First-principles data

At the DFT-r2SCAN level, osbornite (TiN) shows a bulk resistivity at room temperature of 16.9 micro-ohm cm. When it is measured, the resistivity is 21.7 μΩ cm (fcc, 293 K).